According to PBEsol, trigonal In2ZrSc3C2 [P-3m1] has an energy of formation of -0.6 eV/atom. At the MACE-MPA-0+D3(BJ) (machine-learned potential) level, Hf3SnS7Se [P3m1] shows a bulk modulus of 33 GPa. At the LDA level, tetragonal AlNaTe2 [I-42d] shows an elastic constant C44 of 11.07 GPa. According to vdW-DF3-opt2, cubic Pt2TaMg [Fm-3m] has a density of states within about 0.2 eV of the Fermi level of 0.716 states/eV per atom and a mean Fermi velocity of 4.782 10⁵ m/s. At the HSE06 level, tetragonal MnRu [P4/mmm] (remark: doubtful: it relaxed to a cell whose proportions differ from the given one's by over 8%) shows a computed band gap of 0.0 eV. At the r²SCAN+SOC level, In3Se [I4/mmm] shows a density of states within about 0.2 eV of the Fermi level of 0.314 states/eV per atom. According to PET-OMat-S (machine-learned potential), orthorhombic FePt2Si [Fmmm] has a lowest optical phonon at the zone centre (negative if imaginary) of 34.30 cm⁻¹. According to PET-OMat-S (machine-learned potential), orthorhombic CdErCsSe3 [Cmcm] has a bulk modulus of 22 GPa. At the PBEsol level, trigonal Cu2Mg2Ca3P4 [P-3m1] shows a volume of 19 Å³/atom. At the PET-MAD-S 1.6 (machine-learned potential) level, rhombohedral WV4C4N [R-3m] shows a volume of 9 Å³/atom. According to r2SCAN, tetragonal Mn8Ir [I4/mmm] (remark: not the ground state; doubtful: two programs disagree under PBEsol) has a density of states within about 0.2 eV of the Fermi level of 1.349 states/eV per atom. According to GW (G0W0@r²SCAN), monoclinic ZrHf2Sr2O8 [C2/m] has a computed smallest direct gap of 6.496 eV. At the r2SCAN level, RhAgP2O8 [C2/m] (+1% biaxial strain in the (001) plane) shows a spin polarisation near the Fermi level of -21.86 %, a largest spin moment on one atom of 0.439 μB, an energy relative to the unstrained cell of 1.112 meV/atom and a mean in-plane stress, positive in tension of 1.799 GPa. According to PBEsol, V3B4 [Immm] (+3% uniaxial strain along [001]) has a density of states within about 0.2 eV of the Fermi level of 0.417 states/eV per atom, an energy relative to the unstrained cell of 13.91 meV/atom and a uniaxial stress, positive in tension of 17.28 GPa. According to PBEsol, trigonal In3BP3As [P3m1] has a volume of 22 Å³/atom. According to r²SCAN+D3(BJ), monoclinic C9H9ClO3 [P21] has a shortest distance from H to its first shell of neighbours of 1.008 Å and a longest distance from H to its first shell of neighbours of 1.092 Å. At the PBEsol level, MgSi2O5 [Cmcm] shows a computed band gap of 4.3 eV. According to r2SCAN, MgAuSb [F-43m] (-1% biaxial strain in the (001) plane) (remark: without LO-TO splitting) has a top optical phonon of 200 cm-1. According to r²SCAN-L, rhombohedral In2LaNaI6 [R3] (-4.5% [0001] uniaxial strain, lateral dimensions fixed) has a computed smallest direct gap of 2.610 eV. According to PET-MAD-S 1.6 (machine-learned potential), rhombohedral W5Al2 [R-3m] has a lowest optical phonon at the zone centre (negative if imaginary) of 113.7 cm⁻¹. According to LDA, rhombohedral Cd4SnSe4Te [R3m] has a density of states within about 0.2 eV of the Fermi level of 0.135 states/eV per atom. At the PET-OMAD-S (machine-learned potential) level, Tl2AgRhCl6 [Fm-3m] shows a volume of 24 Å³/atom. At the PBEsol level, YTiPd6 [Pmm2] (on the lattice of YTiAu6) shows a density of states within about 0.2 eV of the Fermi level of 0.549 states/eV per atom. At the PET-MAD-S 1.6 (machine-learned potential) level, trigonal WGaInO6 [P-31c] (-1.5% [0001] uniaxial strain) shows a volume of 11 Å³/atom. At the HSE06 level, tetragonal Pd2TiZrSi2 [P-4m2] shows an energy of formation of -0.8 eV/atom. At the LDA level, B2 cobalt monosilicide shows a density of states within about 0.2 eV of the Fermi level of 0.992 states/eV per atom, a mean Fermi velocity of 2.525 10⁵ m/s, a spin polarisation near the Fermi level of -38.16 % and a largest spin moment on one atom of 0.306 μB. According to HSE06, monoclinic SnNaF2Br [P21/m] has a mean electron mass of 0.64 m_e. At the PBEsol level, tetrataenite (FeNi) shows a net moment of 1.6 μB/atom. Measurements on Fe0.5Ni0.5 (alloy, Fm-3m) find a saturation moment per atom of 1.56 μB (single crystal, 300 K, disordered, volume magnetization). At the PET-MAD-S 1.6 (machine-learned potential) level, tetragonal In3AuAs2Se2 [P-4m2] shows an energy of formation of -0.4 eV/atom. At the HSE06 level, cubic PdMnFe2 [Fm-3m] (remark: doubtful: the cells may be in different spin or electronic states, so their differences needn't come from the stated change) shows a net moment of 2.8 μB/atom. According to PBEsol, monoclinic SnGe2Si3N8 [Cc] has a volume of 12 Å³/atom. At the PBEsol level, monoclinic PdRh6Mg [C2/m] shows a density of states within about 0.2 eV of the Fermi level of 1.190 states/eV per atom.